## wurtzite Ga0.67Sc0.33N(0001) thin-film capacitor with its top and bottom Pd(111) electrodes shorted together, N = 8 cation planes, zigzag-chain ordering of the minority cation, face-centred cubic Pd strained to the film, sharp interfaces, monodomain, P-tail interface
r2SCAN+rVV10 results
remark: not checked against measurements
areal density of Ga(film)–Pd(electrode) contacts: 21.1 per nm²
shortest Ga(film)–Pd(electrode) distance: 3.05 angstrom
average contact length d_avg from gallium in the film to palladium in the electrode: 3.07 angstrom